Computed values

1. Na$_2$Hf(OH)$_6$ in R$\bar{3}$: r2SCAN and r2SCAN+rVV10 (remark: has imaginary modes) clamped-ion dielectric permittivity ε(∞) 2.60, refractive index (RI) 1.61, double refraction 0.020, reflectance in the transparent region below the gap 0.055, electronic part of the polarisability (α$_{el}$) 11.7 Å³ per formula unit, frequency of the highest polar LO mode 3802 cm-1
2. Cu$_3$VTe$_2$Se$_2$ in Cmm2: r2SCAN (remark: signs depend on the cell's orientation) e$_{15}$ 0.14 C/m2, e$_{24}$ -0.17 C/m2, e$_{31}$ 0.03 C/m2, e$_{32}$ -0.19 C/m2, e$_{33}$ 0.00 C/m2
3. RbBa2(N3)5 in P2/c: r2SCAN phonon contribution to the Helmholtz free energy (T = 50 K) 99 meV/atom, phonon contribution to the Helmholtz free energy (T = 100 K) 96 meV/atom, phonon contribution to the Helmholtz free energy (T = 200 K) 81 meV/atom, phonon contribution to the Helmholtz free energy (T = 298 K) 58 meV/atom, phonon contribution to the Helmholtz free energy (T = 600 K) -43 meV/atom, phonon contribution to the Helmholtz free energy (T = 1000 K) -227 meV/atom
4. BaFeRhO$_6$ in P312, at T = 300 K: r2SCAN+U frequency at 50% cumulative lattice thermal conductivity for 100 nm grains 74 cm-1, frequency at 90% cumulative lattice thermal conductivity for 100 nm grains 268 cm-1
5. LiYW$_2$O$_8$ in P2/c, conduction electrons: r2SCAN+SOC (remark: The electrons are so heavy that they may hop rather than move in bands, which the calculation assumes) thermoelectric power at 900 K and a carrier density of 1e+18 cm⁻³ -813 μV K⁻¹, thermoelectric power at 900 K and a carrier density of 1e+19 cm⁻³ -615 μV K⁻¹, thermoelectric power at 900 K and a carrier density of 1e+20 cm⁻³ -416 μV K⁻¹, thermoelectric power at 900 K and a carrier density of 1e+21 cm⁻³ -216 μV K⁻¹
6. Ga$_2$S$_3$ in I4$_1$md: r2SCAN+rVV10 ΔE$_{hull}$ 31 meV/atom, E$_{coh}$ per atom 3.84 eV atom⁻¹, ρ$_{calc}$ 3.28 g/cm^3 [experimental value: Ga2S3 (Cc): cohesive energy = 3.92 eV per atom (heats of formation); Ga2S3 (β): density = 3.63 g/cm³ (300 K)]
7. ordered Ga$_{0.25}$Al$_{0.75}$As in P$\bar{4}$3m, p-type conduction: HSE06+SOC thermoelectric power at 300 K and a carrier density of 1e+18 cm⁻³ 479 μV K⁻¹, thermoelectric power at 300 K and a carrier density of 1e+19 cm⁻³ 285 μV K⁻¹, thermoelectric power at 300 K and a carrier density of 1e+20 cm⁻³ 125 μV K⁻¹, thermoelectric power at 300 K and a carrier density of 1e+21 cm⁻³ 45 μV K⁻¹
8. HfTi2Ni2Pd2As4 in Pm: HSE06+SOC n$_i$ at 300 K 1.2e+20 per cm³, n$_i$ at 600 K 2e+20 per cm³, n$_i$ at 900 K 3.3e+20 per cm³